Within DFT (r2SCAN), In on Ti's site in anatase TiO2 [I41/amd] (remark: this charge state isn't settled) is found to have a shortest In–O separation, defect charge -1 of 2.06 Å and an off-centre displacement of the In atom at charge -1 of 0.00 Å.
In at the Zn position in wurtzite ZnO [P6₃mc, hexagonal] was studied in DFT (r2SCAN), where its shortest In–O separation, defect charge +1 equals 2.06 Å and its off-centre displacement of the In atom at charge +1 equals 0.01 Å.
In at the Y position in C-type Y₂O₃ (site 8a, first coordination shell 6 × O, average site–O distance 2.28 Å) was studied in DD-RSH-CAM (remark: this charge state isn't settled), where its shortest In–O separation, defect charge -2 equals 2.62 Å and its off-centre displacement of the In atom at charge -2 equals 0.33 Å.